Relaxed structures from a DFT study of (CH3)2NNH2 adsorbed on Pt(111)

They can include metastable forms and reference structures, such as a clean host or a free molecule. Learned potentials proposed many of the starting structures, and made any amorphous part.

A slab (C2H8N2Pt76), relaxed in rev-vdW-DF2 with the first 38 atoms held:
88
Lattice="12.1874 0 0 -6.0937 10.5546 0 0 0 25" pbc="T T F"
Pt 0 0 6
Pt 4.811 0.555 6
Pt 9.622 1.111 6
Pt 2.245 1.667 6
Pt 7.056 2.222 6
Pt -0.321 2.777 6
Pt 4.49 3.333 6
Pt 9.301 3.889 6
Pt 1.924 4.444 6
Pt 6.735 5 6
Pt -0.641 5.555 6
Pt 4.169 6.111 6
Pt -3.207 6.666 6
Pt 1.604 7.222 6
Pt 6.414 7.777 6
Pt -0.962 8.333 6
Pt 3.849 8.888 6
Pt -3.528 9.444 6
Pt 1.283 9.999 6
Pt 3.207 0.37 8.283
Pt 8.018 0.926 8.283
Pt 0.641 1.481 8.283
Pt 5.452 2.037 8.283
Pt 10.263 2.592 8.283
Pt 2.886 3.148 8.283
Pt 7.697 3.703 8.283
Pt 0.321 4.259 8.283
Pt 5.132 4.814 8.283
Pt -2.245 5.37 8.283
Pt 2.566 5.925 8.283
Pt 7.377 6.481 8.283
Pt 0 7.036 8.283
Pt 4.811 7.592 8.283
Pt -2.566 8.147 8.283
Pt 2.245 8.703 8.283
Pt -5.132 9.258 8.283
Pt -0.321 9.814 8.283
Pt 4.49 10.369 8.283
Pt 1.599 0.199 10.529
Pt 6.427 0.738 10.541
Pt 11.224 1.3 10.535
Pt 3.849 1.853 10.542
Pt 8.665 2.407 10.54
Pt 1.279 2.973 10.542
Pt 6.094 3.506 10.519
Pt -1.281 4.083 10.546
Pt 3.53 4.631 10.536
Pt 0.958 5.751 10.54
Pt 3.212 7.414 10.545
Pt 0.65 8.516 10.538
Pt -1.906 9.633 10.53
Pt 2.906 10.181 10.542
Pt 8.347 5.191 10.552
Pt 5.781 6.304 10.557
Pt -1.632 6.855 10.601
Pt -4.167 7.968 10.55
Pt 5.478 9.049 10.602
Pt 0.007 0.062 12.836
Pt 4.838 0.589 12.839
Pt 9.636 1.128 12.845
Pt 2.259 1.711 12.84
Pt 7.071 2.23 12.839
Pt -0.311 2.806 12.844
Pt 4.494 3.353 12.836
Pt 9.319 3.887 12.837
Pt 1.933 4.467 12.838
Pt 6.724 4.958 12.783
Pt 4.159 6.124 12.822
Pt 1.619 7.245 12.849
Pt -0.915 8.381 12.847
Pt -3.486 9.53 12.781
Pt 1.306 10.023 12.84
Pt -0.602 5.567 12.855
Pt -3.163 6.709 12.895
Pt 6.415 7.826 12.925
Pt 3.842 8.918 12.866
N -3.811 6.815 14.931
N 7.061 7.499 15.06
H 8.272 5.841 15.247
H -4.168 9.375 15.241
H 6.04 5.663 15.293
H -3.116 7.3 15.515
C 6.133 6.627 15.818
H 5.148 7.112 15.821
C -4.921 8.777 15.78
H 6.318 9.326 15.767
H -4.603 8.578 16.82
H 6.498 6.488 16.851

A slab (C2H8N2Pt76), relaxed in rev-vdW-DF2 with the first 38 atoms held:
88
Lattice="12.1874 0 0 -6.0937 10.5546 0 0 0 25" pbc="T T F"
Pt 0 0 6
Pt 4.811 0.555 6
Pt 9.622 1.111 6
Pt 2.245 1.667 6
Pt 7.056 2.222 6
Pt -0.321 2.777 6
Pt 4.49 3.333 6
Pt 9.301 3.889 6
Pt 1.924 4.444 6
Pt 6.735 5 6
Pt -0.641 5.555 6
Pt 4.169 6.111 6
Pt -3.207 6.666 6
Pt 1.604 7.222 6
Pt 6.414 7.777 6
Pt -0.962 8.333 6
Pt 3.849 8.888 6
Pt -3.528 9.444 6
Pt 1.283 9.999 6
Pt 3.207 0.37 8.283
Pt 8.018 0.926 8.283
Pt 0.641 1.481 8.283
Pt 5.452 2.037 8.283
Pt 10.263 2.592 8.283
Pt 2.886 3.148 8.283
Pt 7.697 3.703 8.283
Pt 0.321 4.259 8.283
Pt 5.132 4.814 8.283
Pt -2.245 5.37 8.283
Pt 2.566 5.925 8.283
Pt 7.377 6.481 8.283
Pt 0 7.036 8.283
Pt 4.811 7.592 8.283
Pt -2.566 8.147 8.283
Pt 2.245 8.703 8.283
Pt -5.132 9.258 8.283
Pt -0.321 9.814 8.283
Pt 4.49 10.369 8.283
Pt 1.608 0.179 10.533
Pt 6.422 0.738 10.534
Pt 11.227 1.296 10.538
Pt 3.854 1.848 10.54
Pt 8.66 2.402 10.534
Pt 1.286 2.957 10.543
Pt 6.097 3.515 10.543
Pt -1.28 4.071 10.542
Pt 3.531 4.627 10.536
Pt 8.342 5.182 10.542
Pt 0.97 5.736 10.534
Pt 5.779 6.291 10.537
Pt -1.599 6.848 10.542
Pt -4.167 7.962 10.535
Pt 0.646 8.515 10.539
Pt -1.918 9.626 10.542
Pt 3.221 7.422 10.582
Pt 5.437 9.068 10.586
Pt 2.904 10.165 10.587
Pt 0.03 0.029 12.816
Pt 4.817 0.563 12.837
Pt 9.634 1.144 12.828
Pt 2.263 1.673 12.836
Pt 7.068 2.224 12.838
Pt -0.307 2.79 12.842
Pt 4.502 3.33 12.837
Pt 9.311 3.898 12.838
Pt 1.935 4.448 12.836
Pt 6.75 4.997 12.841
Pt -0.636 5.559 12.835
Pt 4.19 6.086 12.822
Pt -3.192 6.668 12.836
Pt 1.592 7.212 12.819
Pt 6.45 7.766 12.825
Pt -0.959 8.337 12.841
Pt -3.515 9.448 12.836
Pt 1.267 10.007 12.827
Pt 3.867 8.884 13.014
N 3.81 8.956 15.21
H 9.407 0.338 15.293
H 2.031 9.868 15.297
H 2.261 7.52 15.399
H 5.555 10.151 15.388
H 3.924 6.862 15.46
H 5.829 8.385 15.459
N 2.967 10.013 15.714
C 3.278 7.689 15.783
C 5.166 9.199 15.778
H 3.263 7.781 16.88
H 5.082 9.242 16.875

A slab (C2H8N2Pt76), relaxed in rev-vdW-DF2 with the first 38 atoms held:
88
Lattice="12.1874 0 0 -6.0937 10.5546 0 0 0 25" pbc="T T F"
Pt 0 0 6
Pt 4.811 0.555 6
Pt 9.622 1.111 6
Pt 2.245 1.667 6
Pt 7.056 2.222 6
Pt -0.321 2.777 6
Pt 4.49 3.333 6
Pt 9.301 3.889 6
Pt 1.924 4.444 6
Pt 6.735 5 6
Pt -0.641 5.555 6
Pt 4.169 6.111 6
Pt -3.207 6.666 6
Pt 1.604 7.222 6
Pt 6.414 7.777 6
Pt -0.962 8.333 6
Pt 3.849 8.888 6
Pt -3.528 9.444 6
Pt 1.283 9.999 6
Pt 3.207 0.37 8.283
Pt 8.018 0.926 8.283
Pt 0.641 1.481 8.283
Pt 5.452 2.037 8.283
Pt 10.263 2.592 8.283
Pt 2.886 3.148 8.283
Pt 7.697 3.703 8.283
Pt 0.321 4.259 8.283
Pt 5.132 4.814 8.283
Pt -2.245 5.37 8.283
Pt 2.566 5.925 8.283
Pt 7.377 6.481 8.283
Pt 0 7.036 8.283
Pt 4.811 7.592 8.283
Pt -2.566 8.147 8.283
Pt 2.245 8.703 8.283
Pt -5.132 9.258 8.283
Pt -0.321 9.814 8.283
Pt 4.49 10.369 8.283
Pt 6.418 0.735 10.534
Pt 11.231 1.293 10.535
Pt 3.852 1.851 10.538
Pt 8.662 2.405 10.54
Pt 1.282 2.958 10.533
Pt 6.095 3.514 10.543
Pt -1.283 4.072 10.543
Pt 3.529 4.626 10.542
Pt 8.339 5.184 10.534
Pt 0.963 5.738 10.542
Pt 5.778 6.293 10.536
Pt -1.599 6.85 10.538
Pt 3.209 7.404 10.543
Pt 0.643 8.519 10.534
Pt 5.453 9.07 10.538
Pt 2.89 10.182 10.542
Pt 1.619 0.166 10.587
Pt -4.159 7.979 10.582
Pt -1.941 9.626 10.587
Pt 12.163 0.013 12.825
Pt 4.832 0.585 12.824
Pt 9.621 1.121 12.836
Pt 2.252 1.706 12.82
Pt 7.067 2.23 12.837
Pt -0.316 2.784 12.836
Pt 4.499 3.348 12.842
Pt 9.306 3.888 12.837
Pt 1.928 4.458 12.837
Pt 6.74 5.006 12.836
Pt -0.632 5.556 12.84
Pt 4.17 6.117 12.835
Pt -3.192 6.644 12.819
Pt 1.613 7.227 12.838
Pt 6.397 7.771 12.822
Pt -0.936 8.322 12.826
Pt 3.845 8.896 12.841
Pt 1.287 10.005 12.837
Pt -3.536 9.451 13.015
N -3.439 9.46 15.21
H -1.529 8.868 15.291
H -1.73 10.497 15.291
H 2.243 0.978 15.393
H -3.336 7.349 15.393
H 7.204 8.041 15.465
H -5.281 10.461 15.464
N -2.095 9.625 15.712
C 1.857 0.025 15.782
C -3.941 8.18 15.782
H -3.86 8.232 16.879
H -4.146 10.548 16.878

A slab (C2H8N2Pt76), relaxed in rev-vdW-DF2 with the first 38 atoms held:
88
Lattice="12.1874 0 0 -6.0937 10.5546 0 0 0 25" pbc="T T F"
Pt 0 0 6
Pt 4.811 0.555 6
Pt 9.622 1.111 6
Pt 2.245 1.667 6
Pt 7.056 2.222 6
Pt -0.321 2.777 6
Pt 4.49 3.333 6
Pt 9.301 3.889 6
Pt 1.924 4.444 6
Pt 6.735 5 6
Pt -0.641 5.555 6
Pt 4.169 6.111 6
Pt -3.207 6.666 6
Pt 1.604 7.222 6
Pt 6.414 7.777 6
Pt -0.962 8.333 6
Pt 3.849 8.888 6
Pt -3.528 9.444 6
Pt 1.283 9.999 6
Pt 3.207 0.37 8.283
Pt 8.018 0.926 8.283
Pt 0.641 1.481 8.283
Pt 5.452 2.037 8.283
Pt 10.263 2.592 8.283
Pt 2.886 3.148 8.283
Pt 7.697 3.703 8.283
Pt 0.321 4.259 8.283
Pt 5.132 4.814 8.283
Pt -2.245 5.37 8.283
Pt 2.566 5.925 8.283
Pt 7.377 6.481 8.283
Pt 0 7.036 8.283
Pt 4.811 7.592 8.283
Pt -2.566 8.147 8.283
Pt 2.245 8.703 8.283
Pt -5.132 9.258 8.283
Pt -0.321 9.814 8.283
Pt 4.49 10.369 8.283
Pt 1.607 0.18 10.539
Pt 6.425 0.739 10.535
Pt 11.229 1.296 10.541
Pt 3.856 1.848 10.54
Pt 8.662 2.406 10.535
Pt 1.288 2.959 10.544
Pt 6.098 3.517 10.543
Pt -1.279 4.073 10.542
Pt 3.532 4.626 10.537
Pt 8.343 5.185 10.542
Pt 0.973 5.736 10.535
Pt 5.778 6.294 10.542
Pt -1.596 6.851 10.541
Pt -4.168 7.963 10.538
Pt 0.651 8.516 10.544
Pt -1.915 9.627 10.541
Pt 3.221 7.418 10.573
Pt 5.438 9.07 10.575
Pt 2.904 10.171 10.576
Pt 0.043 0.029 12.825
Pt 4.825 0.567 12.839
Pt 9.629 1.147 12.828
Pt 2.271 1.679 12.838
Pt 7.069 2.23 12.839
Pt -0.305 2.794 12.84
Pt 4.506 3.335 12.839
Pt 9.316 3.902 12.839
Pt 1.937 4.45 12.84
Pt 6.753 4.999 12.839
Pt -0.628 5.563 12.836
Pt 4.184 6.09 12.829
Pt -3.181 6.669 12.836
Pt 1.597 7.212 12.831
Pt 6.462 7.77 12.827
Pt -0.948 8.34 12.841
Pt -3.499 9.452 12.839
Pt 1.27 10.017 12.834
Pt 3.866 8.897 12.965
H 6.104 7.848 15.1
N 3.574 8.863 15.108
H 5.806 10.429 15.093
H 3.085 7.968 15.257
H 2.89 9.62 15.255
C 5.229 10.285 16.05
H 10.57 0.528 16.114
H 4.96 6.915 16.13
C 5.51 7.864 16.057
N 4.595 8.984 16.091
H 6.204 7.956 16.902
H 5.924 10.36 16.895
